First-principles data

* rhodium, (110)-oriented slab, film thickness ~13 Å: DFT (PBEsol) DOS within ~0.2 eV of EF 1.482 states/eV per atom
* C11b Hf2Cu, (001) face, slab thickness = 11.0 Å: DFT (PBEsol) DOS within ~0.2 eV of EF 1.698 states/eV per atom
* tetragonal tin monophosphide in I4mm, (100) face, slab thickness = 11.5 Å: RPBE DOS within ~0.2 eV of EF 0.263 states/eV per atom
* orthorhombic TaTi2C3 in Immm, (010) face, slab thickness = 6.6 Å: DFT (PBE) DOS within ~0.2 eV of EF 0.222 states/eV per atom
* TiNbO4, (100)-oriented slab, ~10 Å thick ({110} of the parent tetragonal lattice): DFT (PBEsol) DOS within ~0.2 eV of EF 0.446 states/eV per atom
* PtSSe in P-3m1, sheet, 4 layers: PBE+D3(BJ) DOS within ~0.2 eV of EF 0.125 states/eV per atom
* trigonal PtZnSn2 in P-3m1: DFT (PBE) DOS within ~0.2 eV of EF 0.408 states/eV per atom, mean carrier speed at the Fermi energy 8.589 10⁵ m/s, modulus of rigidity (Hill average) 21.09 GPa, Hill Young's modulus EH 57.62 GPa, c11 92.27 GPa, c12 68.18 GPa
* tetragonal ZrTaC2 in P4/mmm, (110) face, slab thickness = 9.2 Å: PW91 DOS within ~0.2 eV of EF 0.230 states/eV per atom